Calculated properties

We ran PBE0-D3(BJ)/SMD//B3LYP-D4 on Si-C bond breaking by aqueous F⁻/NH4⁺ etchant in the Si(OSiH3)2(OH)-CH3 cluster model of low-k carbon-doped oxide (adduct-free direct pathway, 1 M etchant as a preformed complex, 3 added explicit waters) (remark: this method missed its lab check; the change with temperature is unreliable) and found that its log10 of the Eyring rate constant per bond (s⁻¹) at 80 °C and 1 M preassociated etchant is -15.2. We ran LC-ωPBE-D3(BJ)/SMD//B3LYP-D4 on Zn-O bond breaking in Zn(OH)(H2O)2-OZn(OH)(H2O)2 by aqueous oxalic acid, (COOH)2, as a cluster model of an oxide of In, Ga, Zn or Sn (IGZO, ITO and the like) (microsolvated by 3 extra waters, 1 mol/L etchant, metal binds the entering ligand first) (remark: this method missed its lab check; the change with temperature is unreliable; the metal has fewer neighbors than in many solids, so may react far more easily than its film; the metal may hold too few waters; ωB97M-V's barriers on metals are below measured ones; forms with a further bridge, which can be much lower, were left out) and found that its log10(k_Eyring/s⁻¹) per bond at 80 °C with 1 mol/L etchant is 8.5. When Si–Si oxidation in Si(OH)3–SiH2SiH3 (Si cluster model) by CH3COOOH(aq) (stepwise oxidation mechanism, 3 additional explicit waters, etchant concentration 1 mol/L) is calculated with LC-ωPBE-D3(BJ)/SMD//B3LYP-D4 (remark: this method missed its lab check; the change with temperature is unreliable), the log10(k_Eyring/s⁻¹) per bond at 80 °C with 1 mol/L etchant is -2.2. When the reaction of SiF3-N(SiH3)2 (Si3N4 cluster model) with NH2OH reacting through its O, cleaving the Si-N bond in aqueous solution (explicit solvation by 3 further H2O, 1 mol dm⁻³ etchant, by an associative mechanism) is calculated with LC-ωPBE-D3(BJ)/SMD//B3LYP-D4 (remark: this method missed its lab check; the change with temperature is unreliable; ωB97M-V's Si-N barriers are far below those from measured etch rates), the log10(k_Eyring/s⁻¹) per bond at 80 °C with 1 mol/L etchant is 3.3. We ran LC-ωPBE-D3(BJ)/SMD//B3LYP-D4 on the cleavage of the Si-N bond in SiF3-NHSiH3 (a Si3N4 model cluster) by aqueous F⁻ (explicit solvation by 6 further H2O, 1 mol dm⁻³ etchant, by an associative mechanism) (remark: this method missed its lab check; the change with temperature is unreliable; another path, with a much lower barrier, may be taken instead; ωB97M-V's Si-N barriers are far below those from measured etch rates) and found that its log10(k_Eyring/s⁻¹) per bond at 80 °C with 1 mol/L etchant is 8.3. We ran r²SCAN-D4/SMD//B3LYP-D4 on Ti–O bond cleavage in TiF3-OTi(OH)3 (a cluster model of TiO2) by F⁻ in aqueous solution (microsolvated by 3 extra waters, 1 mol/L etchant, metal binds the entering ligand first) (remark: this method missed its lab check; the change with temperature is unreliable; the metal has fewer neighbors than in many solids, so may react far more easily than its film; the metal may hold too few waters; ωB97M-V's barriers on metals are below measured ones; forms with a further bridge, which can be much lower, were left out) and found that its log10(k_Eyring/s⁻¹) per bond at 80 °C with 1 mol/L etchant is 5.5. When water-induced V–O bond scission in aqueous VO(OH)2-OVO(OH)2 (a molecular model of V2O5) (pure-water hydrolysis, 3 explicit water molecules added) is calculated with ωB97M-V/C-PCM//B3LYP-D4 (remark: this method missed its lab check; the change with temperature is unreliable; the metal has fewer neighbors than in many solids, so may react far more easily than its film; the metal may hold too few waters; ωB97M-V's barriers on metals are below measured ones; forms with a further bridge, which can be much lower, were left out), the log10 of the Eyring rate constant per bond (s⁻¹) in pure water at 80 °C is 3.8 and the log10 of the Eyring rate constant per bond (s⁻¹) in pure water at 160 °C is 3.6. We ran ωB97M-V/C-PCM//B3LYP-D4 on the aqueous cleavage of the Ge-Ge bond of GeH(OH)2-GeH3 (a cluster model of germanium) by acid hydrolysis with H3O⁺ (3 further explicit waters, etchant at 1 mol/L, direct path with no adduct) (remark: this method missed its lab check; the change with temperature is unreliable; probably too high, as the hydronium must stay beside the bond; ωB97M-V's barriers for Ge and SiGe are far above those from measured etch rates) and found that its log10(k_Eyring/s⁻¹) per bond at 80 °C with 1 mol/L etchant is -20.7 and its log10(k_Eyring/s⁻¹) per bond at 160 °C with 1 mol/L etchant is -16.6. When Ta–O bond cleavage in TaO(OH)2-OTaO(OH)2 (a cluster model of Ta2O5) by H3PO4 in aqueous solution (1 further explicit water, [etchant] = 1 M, path with the metal binding the incoming group first) is calculated with r²SCAN-D4/SMD//B3LYP-D4 (remark: this method missed its lab check; the change with temperature is unreliable; the metal has fewer neighbors than in many solids, so may react far more easily than its film; the metal may hold too few waters; ωB97M-V's barriers on metals are below measured ones; forms with a further bridge, which can be much lower, were left out), the log10(k_Eyring/s⁻¹) per bond at 80 °C with 1 mol/L etchant is 3.9 and the log10(k_Eyring/s⁻¹) per bond at 160 °C with 1 mol/L etchant is 5.5. When the aqueous cleavage of the Si-N bond of Si(OH)3-NHSi(NH2)3 (a cluster model of silicon nitride) by HF2⁻ (3 further explicit waters, etchant at 1 mol/L, associative path) is calculated with r²SCAN-D4/SMD//B3LYP-D4 (remark: this method missed its lab check; the change with temperature is unreliable; ωB97M-V's Si-N barriers are far below those from measured etch rates), the log10(k_Eyring/s⁻¹) per bond at 80 °C with 1 mol/L etchant is 3.5. We ran LC-ωPBE-D3(BJ)/SMD//B3LYP-D4 on the aqueous cleavage of the Si-C bond of Si(OSiH3)(OH)2-CH3 (a cluster model of a low-k organosilicate) by water (helped by NH3) (3 further explicit waters, etchant at 1 mol/L, associative path) (remark: this method missed its lab check; the change with temperature is unreliable) and found that its log10(k_Eyring/s⁻¹) per bond at 80 °C with 1 mol/L etchant is -12.3. When the aqueous cleavage of the Sn-O bond of Sn(OH)3-OIn(OH)2(H2O) (a cluster model of an oxide of In, Ga, Zn or Sn, such as IGZO or ITO) by HF with H3O⁺ (with 3 extra waters treated explicitly, 1 mol L⁻¹ preassembled etchant, metal first coordinates the incoming group) is calculated with ωB97M-V/SMD//B3LYP-D4 (remark: this method missed its lab check; the change with temperature is unreliable; the metal has fewer neighbors than in many solids, so may react far more easily than its film; the metal may hold too few waters; ωB97M-V's barriers on metals are below measured ones; forms with a further bridge, which can be much lower, were left out), the log10 of the Eyring rate constant per bond (s⁻¹) at 80 °C and 1 M preassociated etchant is 5.4.